Computed values

Rb3AlO3 (C2/m), (110) facet
functional: r²SCAN
surface energy γ: 0.4 J m-2

BaY4Si5O17 (P21/m), (001) facet
functional: r²SCAN
surface energy γ: 1.3 J m-2

Mg2ZnTe3 (Cmc21), (110) facet
functional: r²SCAN
surface energy γ: 0.3 J m-2

OsIr3 (Pm-3m), (221) facet
functional: r²SCAN
surface energy γ: 3.0 J m-2

Sc2GaGe (Amm2), (111) surface
functional: r²SCAN
surface energy γ: 1.2 J m-2

Nb7Mo2 (Immm), (121) surface
functional: r²SCAN
surface energy γ: 2.6 J m-2

Nb4NiSi (P4/mcc), (112) facet, no spin
functional: r²SCAN
surface energy γ: 2.5 J m-2

Ti3PtN (R-3c), (11-20) facet
functional: r²SCAN
surface energy γ: 2.3 J m-2